Q: What does RPBE//r2SCAN+rVV10 give for the removal of one surface atom as SiH3(g) on Si(110) bearing one H per top Si atom, following adsorption of 4.8 H per nm² (1.25 nm² surface cell) (remark: not checked against measurements; a rebuilt layer, which a real surface needn't reach; an upper bound)?
A: The ΔE_rem (minimum over sites found, any ligands supplied by the surface) is 2.25 eV.

Q: What does r2SCAN on r2SCAN+rVV10 geometries give for the adsorbed product of the step O-H* + TaCl5 → O-TaCl4* + HCl on hydroxylated α-Al2O3 (0001) facet with bridge-bonded OH at a surface concentration of 15.3/nm² (0.73 nm⁻² coverage) (remark: the product may have lower forms)?
A: The adsorption-induced vacuum level shift ΔE_vac (relative to the surface without adsorbate) is 1.68 eV.

Q: What does ωB97M-V//ωB97X-D3(BJ) give for gaseous InCpMe2 (name: (cyclopentadienyl)dimethylindium)?
A: The contribution of carbon 2p atomic orbitals to the molecular orbital that loses an electron on vertical ionization is 93 % and the root-mean-square radius of the orbital emptied on vertical ionisation is 2.1 Å.

Q: What does r2SCAN+rVV10 give for Pca2₁ Hf0.5Zr0.5O2 (-3% biaxially strained (001) film, disorder represented by a single Hf16Zr16O64 SQS, concerted polarization flip, polar and spacer layers exchanging roles)?
A: The average anion displacement during polarization switching, measured against the cations is 0.622 Å and the average dynamical charge per anion along the switching path is -2.06 e.

Q: What does PBEsol on HSE06 geometries give for a P atom occupying a Si lattice site adjacent to the H interstitial in α-quartz silicon dioxide (charge -1, spin 1/2, about C1 symmetry, nucleus: P with 1 H at 1.44 Å and 4 O at 1.67 to 1.77 Å, part of the defect and with the most spin) (remark: this charge is never the stable one)?
A: The Voronoi spin population of the atom is 0.474 electrons.

Task: estimate the optB88-vdW//rev-vdW-DF2 result for Si2H6* → 2 SiH3* on Ni/Si-terminated NiSi(111) (remark: the same calculation in rev-vdW-DF2 missed its lab check).
Answer: activation energy from the adsorbed reactant 0.59 eV and transition-state energy referenced to the vapor-phase reactant 0.28 eV

Q: What does transition-state theory on r2SCAN+rVV10 give for the reaction AsH3(g) + CH3* → AsH2* + CH4(g) (exchange with a surface group; the molecule's H atom bonds to the surface group's C atom, and the rest of the molecule stays on the surface) at a surface Ga atom on otherwise clean GaAs(001)-c(4×4)α (a neighbouring As bears H, the dimer is the middle one of its block, 1.28 nm² cell) (remark: not checked against measurements)?
A: The log₁₀ of the rate of crossing the barrier from the gas, per free site, in s⁻¹, at p = 1 Torr and T = 400 °C is -4.4, the log₁₀ of the rate of crossing the barrier from the gas, per free site, in s⁻¹, at p = 1 Torr and T = 550 °C is -3.1, the log₁₀ of the rate of crossing the barrier from the gas, per free site, in s⁻¹, at p = 1 Torr and T = 700 °C is -2.3, the log k (base 10, s⁻¹) referenced to the adsorbed state, T = 400 °C is 2.1, the log k (base 10, s⁻¹) referenced to the adsorbed state, T = 550 °C is 3.9 and the log k (base 10, s⁻¹) referenced to the adsorbed state, T = 700 °C is 5.2.

Task: estimate the rev-vdW-DF2 result for SiCl* + H* → HCl* + Si* on Rh(111) (remark: not checked against measurements).
Answer: reaction energy E_rxn, non-interacting separate adsorbates 1.57 eV

Task: estimate the rev-vdW-DF2//r2SCAN+rVV10 result for the reaction [C4H9S]* + HfCl4 → Cl* + [C4H9S]HfCl3 at a full inhibitor layer of butanethiol (bound by BuSH → C4H9S* + ½ H2; 6.1 per nm²), less one molecule per cell, on Co(0001) (clean surface) (1.47 nm² supercell) (remark: not checked against measurements; from a constrained structure, not a true saddle; the products lie above the transition state; the top may be a constrained point on the way into the layer).
Answer: ETS relative to the separated reactants 0.41 eV

Q: What does RPBE ΔSCF on r2SCAN+rVV10 geometries give for a Cl atom (bonded to 3 Mo of the surface; one of 4 alike) of reacted WCl5 (split into ClW (on Mo) and 4 × Cl (on Mo)) on bare Mo(110) slab (0.89 nm⁻² coverage) (remark: its lab check passed, but had no case like this; other products may be lower)?
A: The Cl 2p3/2 binding energy (referenced to the Fermi level, calibrated to one measured line) is 199.40 eV.

Q: What does HSE06 on r2SCAN+rVV10 geometries give for indium and tantalum co-doped o-HfO2 (Pbcn), dopant contents 3.12% In and 3.12% Ta of cation sites (fully relaxed, single Hf30InTaO64 SQS) (remark: not checked against measurements)?
A: The E_HOMO − E_HOMO(polar Pca2_1 phase), anion-aligned is -0.36 eV and the conduction-band-minimum shift from the polar Pca21 phase's value, anion-aligned is 0.24 eV.

Q: What does TASK on r2SCAN+rVV10 geometries give for a (001)-oriented ferroelectric PbTiO3 film (P4mm) sandwiched between short-circuited rhodium-terminated RhAl(001) electrodes (16 cation planes thick, ending in TiO2 below and PbO above, CsCl-type RhAl strained to fit the film, abrupt single-domain model, at the bottom electrode) (remark: the same calculation in r2SCAN+rVV10 missed its lab check; the electrode is strained by up to 7.8%; carriers spilled into the film in r2SCAN+rVV10, so barriers and fields reflect a pinned band edge, not the interface; includes any change in the interface's bonding)?
A: The electron barrier change ΔΦn upon polarization switching (away from the electrode minus toward it) is 1.58 eV.

Q: What does PBE0-D3(BJ) give for the gas-phase reaction Hf(OiPr)4 + H2O → Hf(OH)(OiPr)3 + iPrOH (remark: not checked against measurements; the saddle lies below the separated products; the reactants first form a complex; the barrier from the reactants' complex may be much higher)?
A: The enthalpy of activation at 298 K (one step, relative to separated reactants) is -16.7 kJ mol⁻¹ and the single-step activation entropy from isolated reactants at T = 298 K, p = 1 bar is -194 J/(mol K).

Q: What does DFT-HSE06 give for the Cu interstitial in zinc-blende SiGe (F-43m) (an ordered alloy, charge 0, spin 1/2, about Td symmetry, nucleus: Si with 4 Ge at 2.41 to 2.44 Å and 1 Cu at 2.45 Å, 2.45 Å from the atom with the most spin, mean of 4 alike) (remark: probably depends on the cell's size; the isotropic part lacks core polarization)?
A: The Fermi-contact hyperfine coupling a for silicon-29 is -30.1 MHz and the ²⁹Si anisotropic hyperfine parameter b (with A∥ = a + 2b) is 0.12 MHz.

Q: What does HISS give for a regular Si-Si bond with added 2 F near the interface of SiO2 on Si(001) (model 3) (d_int = 1.6 Å (in Si, from interface #1)) (remark: one site in one model; not checked against measurements)?
A: The Eb relative to 2 free F atoms (positive if bound), at fixed charge q = 0 is 9.43 eV, the binding energy (positive if bound) relative to 2 free F atoms (Fermi level at the VBM of Si) is 9.43 eV, the binding energy (positive if bound) relative to 2 free F atoms (Fermi level at mid-gap of Si) is 9.43 eV and the binding energy (positive if bound) relative to 2 free F atoms (Fermi level at the CBM of Si) is 9.43 eV.

Q: What does HSE06//r2SCAN+rVV10 give for the reaction HF(g) → HF(surface, split or whole) on otherwise bare Y2O3(111) slab in the bixbyite structure carrying 6.2 adsorbed HF per nm² (1.94 nm² surface cell) (remark: not checked against measurements; a rebuilt layer, which a real surface needn't reach)?
A: The average reaction energy from zero to this coverage is -2.10 eV and the mean differential reaction energy over the coverage step from 4.6 per nm² to this coverage is -1.61 eV.

Task: estimate the ωB97M-V//ωB97X-D3(BJ) result for the gas-phase dissociative ionization e⁻ + C2HF3 → CHF=CF⁺ + F + 2 e⁻ (parent molecule: trifluoroethylene) (remark: a ground state's spin is unsure).
Answer: thermochemical threshold Eth(0 K) 15.16 eV

Task: estimate the transition-state theory with Eckart tunneling on PBE0-D3(BJ)//ωB97X-D3(BJ) result for the gas-phase addition MoOF4 + SiH4 → MoH(SiH3O)F4 (remark: not checked against measurements; may be far slower at low pressure).
Answer: log10 k_HPL at 100 °C (k in cm³/molecule/s) -31.4, log10 k_HPL at 200 °C (k in cm³/molecule/s) -27.5, log10 k_HPL at 300 °C (k in cm³/molecule/s) -24.9 and log10 k_HPL at 400 °C (k in cm³/molecule/s) -23.0

Task: estimate the rev-vdW-DF2//r2SCAN+rVV10 result for the etch reaction LaF3(s) + 2 CH3OH(g) → LaF(OCH3)2(g) + 2 HF(g) of LaF3 bulk (P-3c1) (remark: only r2SCAN+rVV10 has a lab check's verdict).
Answer: overall reaction energy, normalised to the number of atoms removed 5.16 eV

Task: estimate the RPBE result for interstitial Si in Zr2Si (I4/mcm) (remark: the same calculation in r2SCAN missed its lab check on diffusion in compounds; a lower path may exist).
Answer: migration barrier in the basal plane 1.35 eV, activation energy for diffusion in the basal plane (formation + migration), stoichiometric crystal at 300 °C 5.07 eV and basal-plane migration barrier relative to the lowest metastable state on the path 1.28 eV

Q: What does r2SCAN+rVV10 give for polar Pca2₁ ZrO2 with cation-site fractions of 12.5% Y and 12.5% Nb (fully relaxed, single Zr24Y4Nb4O64 SQS) (remark: not checked against measurements)?
A: The unit-cell parameter a is 5.283 Å, the b is 5.075 Å and the c-axis lattice constant is 5.102 Å.

Task: estimate the HSE06 + transition-state theory with a kT/h prefactor result for a regular Ge-Ge bond near the nitrided GeO2/Ge(001) interface (1.1 Å into the Ge from interface 2, total charge +1, reaction: Ge-H-Ge → Ge-Ge + H on a nearby anion) (remark: one path at one site in one model; the products have a lower arrangement; not checked against measurements).
Answer: log10(k_rev/s⁻¹) with zero-point energy correction at 125 °C -16.4 and log10(k_rev/s⁻¹) with zero-point energy correction at 400 °C -4.2

Q: What does r2SCAN+rVV10 give for the reaction Hf(CO)* + 4 Cl* → Hf vacancy + HfCl4(CO)(g) at a top Hf atom (originally bonded to 4 O and 3 Cl) on Cl-terminated m-HfO2(-111) (9.2 Cl nm⁻²) (1.31 nm² surface cell) (remark: not checked against measurements; includes the strain of a crowded layer; may include a rearrangement of the surface)?
A: The energy to desorb the etch product is 1.74 eV.

Q: What does detailed balance with unit sticking on optB88-vdW//rev-vdW-DF2 give for cyclo[CH2CH2CH2CH2CHCH] adsorbed on Si/Ti-terminated C54-TiSi2(131) (axes a < b < c) (remark: the same calculation in rev-vdW-DF2 missed its lab check on binding energies)?
A: The base-10 logarithm of the desorption rate constant in s⁻¹ at 200 °C is 6.0, the base-10 logarithm of the desorption rate constant in s⁻¹ at 300 °C is 8.1 and the base-10 logarithm of the desorption rate constant in s⁻¹ at 400 °C is 9.5.

Q: What does transition-state theory on rev-vdW-DF2//r2SCAN+rVV10 (no better than guessing on published processes) give for the initial uptake of bis(ethylcyclopentadienyl)ruthenium after the inhibitor trichloro(propyl)silane (100 Pa; a full layer wherever it stays) on adsorbate-free Cu(111) against model SiOCH (methylated a-SiO2, 2.8 Si-bound CH3 and 1.4 OH per square nanometre) (precursor gas at 10 Pa) (remark: this method missed its lab check on sticking probabilities; first steps on ideal surfaces, not a film's selectivity; one patch of a glass that a learned potential made; the limits are for a further step that takes 1 s or no time; the slab may have a lower form; this approach missed its lab check on selectivity; uptake on Cu(111) may be too high; uptake on SiOCH may be too high)?
A: The lower limit of log10 r_uptake(Cu(111)) − log10 r_uptake(SiOCH) at 150 °C is 12.1, the lower limit of log10 r_uptake(Cu(111)) − log10 r_uptake(SiOCH) at 250 °C is 11.2, the lower limit of log10 r_uptake(Cu(111)) − log10 r_uptake(SiOCH) at 350 °C is 8.9, the upper limit of the log10 uptake-rate ratio Cu(111)/SiOCH at 150 °C is 17.2, the upper limit of the log10 uptake-rate ratio Cu(111)/SiOCH at 250 °C is 13.0 and the upper limit of the log10 uptake-rate ratio Cu(111)/SiOCH at 350 °C is 10.4.

Task: estimate the harmonic transition-state theory on rev-vdW-DF2 result for breakdown of OC(O)C(O)CC(O)O already adsorbed on copper (111) into CC(O)C(O)O* and CO2* (remark: this method missed its lab check on barriers).
Answer: log10(k1/s⁻¹), forward step, T = 200 °C 6.2, log10(k1/s⁻¹), forward step, T = 300 °C 7.6, log10(k1/s⁻¹), forward step, T = 400 °C 8.5 and log10 of the reverse reaction rate per site in s⁻¹ at unit coverages and 300 °C 6.2

Q: What does HSE06+rVV10 on r2SCAN+rVV10 geometries give for single Li atom on freestanding monolayer 1H-MoS2 with an O_S substitutional defect in the upper face (remark: not checked against measurements)?
A: The permeation barrier through the sheet from the upper side, relative to the adsorption site where the atom lands is 4.69 eV and the bottom-to-top penetration barrier (Eb) from the as-landed adsorbed state is 4.26 eV.

Task: estimate the transition-state theory on rev-vdW-DF2//r2SCAN+rVV10 (no better than guessing on published processes) result for the initial uptake of methoxo(methyl)bis(methylcyclopentadienyl)hafnium after the inhibitor pyridine (100 Pa; a full layer wherever it stays) on clean Cu(111) surface versus an a-HfO2 surface with 6.7 OH groups per nm² (precursor gas at 10 Pa) (remark: this method missed its lab check on sticking probabilities; first steps on ideal surfaces, not a film's selectivity; one patch of a glass that a learned potential made; the limits are for a further step that takes 1 s or no time; this approach missed its lab check on selectivity; uptake on Cu(111) may be too low; uptake on HfO2 may be too low).
Answer: lower limit of log10 r_uptake(Cu(111)) − log10 r_uptake(HfO2) at 150 °C -7.8, lower limit of log10 r_uptake(Cu(111)) − log10 r_uptake(HfO2) at 250 °C -6.5, lower limit of log10 r_uptake(Cu(111)) − log10 r_uptake(HfO2) at 350 °C -5.3, upper limit of the log10 uptake-rate ratio Cu(111)/HfO2 at 150 °C 0.4, upper limit of the log10 uptake-rate ratio Cu(111)/HfO2 at 250 °C 0.2 and upper limit of the log10 uptake-rate ratio Cu(111)/HfO2 at 350 °C 0.3

Task: estimate the LAK with a full core hole on r2SCAN geometries result for an O atom (neighbours Ga at 1.89 Å (which has 5 O), Zn at 2.11 Å (4 O), In at 2.18 Å (6 O), In at 2.20 Å (6 O)) in amorphous InGaZnO4 (defect-free, quenched sample 4, 1 eV broadening, energy scale calibrated to ZnO's measured peak) (remark: such values missed their lab check; a learned potential made the glass).
Answer: O K-edge XANES onset energy at σ = 0.25 Mb 531.83 eV, center of mass of the O K-edge XAS spectrum between 528 and 548 eV 538.70 eV, O K-edge XANES peak energy (peak 1 of 2) 534.0 eV and position of the 2nd of 2 oxygen K-edge absorption peaks 539.1 eV

Task: estimate the scalar-relativistic PBE0 result for an isolated neutral Y–Ag atom pair (head-on impact, CM-frame energies, lowest electronic state obtained) (remark: not checked against measurements).
Answer: closest-approach distance at 1 eV 2.090 Å, closest-approach distance at 3 eV 1.942 Å, closest-approach distance at 10 eV 1.693 Å, closest-approach distance at 30 eV 1.434 Å, closest-approach distance at 100 eV 1.153 Å and closest-approach distance at 300 eV 0.917 Å

Q: What does transition-state theory with Eckart tunneling on r2SCAN-D4//ωB97X-D3(BJ) give for the gas-phase oxidative addition RhCl3 + H2 → RhH2Cl3 (remark: the same calculation in ωB97M-V missed its lab check on rates; a ground state's spin is unsure; one step's saddle wasn't found in DFT; a far lower saddle may exist; may be far slower at low pressure; another path may be far faster)?
A: The log10 k_HPL at 100 °C (k in cm³/molecule/s) is -11.7, the log10 k_HPL at 200 °C (k in cm³/molecule/s) is -11.7, the log10 k_HPL at 300 °C (k in cm³/molecule/s) is -11.7 and the log10 k_HPL at 400 °C (k in cm³/molecule/s) is -11.7.

Q: What does rev-vdW-DF2 give for atomic H adsorbed on Si-terminated ZrSi2(021) (axes c < a < b) (remark: this method missed its lab check)?
A: The energy of formation from H2(g) is -0.56 eV.